Simulation summary

Formula	Theory	Remark	Relative energy vs. the Amm2 polymorph [meV per atom]
tetragonal barium titanate	LDA	doubtful: it includes the strain energy of another functional's geometry	-0.72